First-principles data

Task: estimate the r²SCAN+rVV10 result for the reaction CH3* + H* → CH4(g) (recombinative desorption) at the two atoms of the upper terrace's last dimer (Ge-CH3 and Ge-H) on 2×1-reconstructed Si(001) with rebonded SB steps and no spectator adsorbates (4.73 nm² simulation cell) (remark: other bonds change too; the steps were kept buckled, though a level form with spins is lower in some methods; the surface rearranged as it relaxed).
Answer: zero-point energy correction to the activation energy -0.10 eV

Q: What does r²SCAN+rVV10 give for the etch step (*O)Si(CH3)3 + HF(g) + NH3(g) → *OH + NH3(g) + SiF(CH3)3(g) (HF breaking the last Si-O back bond, with NH3 as the proton's relay) on α-cristobalite SiO2(101) with 4.9 single silanols per nm² (1.63 nm² cell) (remark: other bonds change too; the saddle covers only a later part of the step)?
A: The zero-point contribution to the activation barrier measured from the adsorbed reactant is 0.03 eV and the vibrational zero-point correction to the saddle-point energy relative to the infinitely separated reactants is 0.23 eV.